Simulation summary

Crystal & Symmetry & Method & Magnetic moment [μB per atom] \\
\hline
Cr1 Cu1 Pt6 & Fm$\bar{3}$m, no. 225 & MGGAC & 0.44 \\